Calculated properties

Zn3RuW4O16 (space group P2/c) was studied in r²SCAN+U, where its shear modulus equals 62 GPa and its Young's modulus equals 167 GPa.
Within DFT (r2SCAN), Cs3Ni2Se4 (space group P21/m) is found to have a shear modulus of 6 GPa and a Young's modulus of 17 GPa.
Within DFT (r2SCAN), ZnAl2SiN4 (space group Pmn21) is found to have a shear modulus of 130 GPa and a Young's modulus of 323 GPa.
Within DFT (r2SCAN), monoclinic wolframite scandium niobate is found to have a shear modulus of 69 GPa and a Young's modulus of 184 GPa.
BeB12H12 (space group P42/m) was studied in DFT (r2SCAN), where its shear modulus equals 16 GPa and its Young's modulus equals 41 GPa.
Within r²SCAN+U, Mo2O3 (molybdenum(III) oxide) (space group R-3c) is found to have a shear modulus of 59 GPa and a Young's modulus of 161 GPa.
Zr2N2Te (space group P-3m1) was studied in r²SCAN+rVV10, where its shear modulus equals 74 GPa and its Young's modulus equals 190 GPa.
Ba11BiCu6W6O36 (space group P1) was studied in r²SCAN+U, where its shear modulus equals 51 GPa and its Young's modulus equals 134 GPa.
Within DFT-PBEsol, Sc2PdSn (space group Fm-3m) is found to have a shear modulus of 27 GPa and a Young's modulus of 74 GPa.
2H-molybdenum disulfide was studied in r²SCAN+rVV10, where its shear modulus equals 33 GPa and its Young's modulus equals 83 GPa. Experimentally, MoS2 (P63/mmc) has a Young's modulus of 330 GPa (suspended thin sheets, average).
Within DFT (r2SCAN), MoPt3 (space group C2/m) is found to have a shear modulus of 125 GPa and a Young's modulus of 327 GPa.
Within DFT (r2SCAN), Mg2RhCu3 (space group P63/mmc) is found to have a shear modulus of 41 GPa and a Young's modulus of 110 GPa.
Within DFT (r2SCAN), CrB-type PrNi is found to have a shear modulus of 16 GPa and a Young's modulus of 44 GPa.
Within DFT (r2SCAN), Ta7MoN8 (space group P-6) is found to have a shear modulus of 176 GPa and a Young's modulus of 446 GPa.
Within r²SCAN+rVV10, Ti16N17 (space group P-1) is found to have a shear modulus of 199 GPa and a Young's modulus of 484 GPa.
Within DFT (r2SCAN), Ta2Ni3Pd3 (space group P21/m) is found to have a shear modulus of 95 GPa and a Young's modulus of 252 GPa.
YSc2 (space group P6/mmm) was studied in DFT (r2SCAN), where its shear modulus equals 33 GPa and its Young's modulus equals 81 GPa.
Ta2Si3As (space group Cmcm) was studied in DFT (r2SCAN), where its shear modulus equals 100 GPa and its Young's modulus equals 252 GPa.
Within DFT (r2SCAN), WMoPt4 (space group Pmmm) is found to have a shear modulus of 148 GPa and a Young's modulus of 382 GPa.
Within DFT (r2SCAN), Co3Al4 (space group Ia-3d) is found to have a shear modulus of 106 GPa and a Young's modulus of 262 GPa.
Within DFT (r2SCAN), NaPb2NdTi4O12 (space group Pm) is found to have a shear modulus of 49 GPa and a Young's modulus of 129 GPa.
Within DFT (r2SCAN), KMo2O5 (space group P2/m) is found to have a shear modulus of 123 GPa and a Young's modulus of 304 GPa.
Within DFT-PBEsol, Mo2ZnN (space group P63/mmc) is found to have a shear modulus of 73 GPa and a Young's modulus of 195 GPa.
CoRhGa2 (space group Fm-3m) was studied in DFT-PBEsol, where its shear modulus equals 65 GPa and its Young's modulus equals 177 GPa.